DFT results

compound & space group & system & functional & remark & calculated bandgap energy [eV] \\
\hline
TaNbCN & P3m1, #156 & +2.4% (0001) biaxial strain, out-of-plane dimension fixed & GGA-PBEsol & - & 0.00 \\
NbZrTaSe$_{6}$ & P3m1, #156 & - & BLYP & - & 0.00 \\
Ti$_{3}$TaCo$_{12}$ & R-3m, #166 & biaxially strained by +1.2% in the (0001) plane & GGA-PBE & - & 0.00 \\
Sn2OF2 & C2/m & +0.8% biaxial strain in the (100) plane & LAK & doubtful: the cell may not be fully relaxed & 2.78 \\